Simulation summary

Formula, System, Functional, Remark, Result
otherwise H-covered Si(001)-2×1, "band of the antisymmetric Si-H stretch of SiH2 bonded to Cl and Sn (one mode per cell) at the reacting site after the step SiH2Cl2(g) → SiH2Cl* + Cl* (at the two atoms of one dimer (bare Si and bare Sn)), 2.4 nm² cell", r2SCAN+rVV10, the product may have lower forms, avg. bond length (stretching bonds) 1.482 angstrom; Cartesian interatomic force constant along the bond 17.0 eV/Å²
Q³ α-cristobalite SiO₂(101) surface (4.9 SiOH nm⁻²), "band of the Si-O stretch of OH bonded to Si (mixed with the motion of the slab's own bonds; one mode per cell) at the reacting site after the step O-H* + RuCp2 → O-Ru(C5H5)* + CpH, A_cell = 1.6 nm²", rev-vdW-DF2, the product may have lower forms, avg. bond length (stretching bonds) 1.641 angstrom